First-principles data

wurtzite zinc oxide (#186), complex of Zn-site Sn and Zn-site Ag, charge +2, spin 1/2, about C1 symmetry, nucleus: Zn with 4 O at 1.94 to 2.00 Å, 3.05 Å from the atom with the most spin
functional: r2SCAN on HSE06 geometries
remark: the isotropic part lacks core polarization
isotropic ⁶⁷Zn hyperfine coupling a: -10.5 MHz
axial ⁶⁷Zn hyperfine coupling b (A∥ = a + 2b): -1.90 MHz